Simulation summary

According to PBE0-D3(BJ)//ωB97X-D3(BJ), the gas-phase dissociative electron attachment e⁻ + MoEtCl4 → MoEtCl3 + Cl⁻ (remark: not checked against measurements) has a thermodynamic threshold energy at 0 K of -1.36 eV.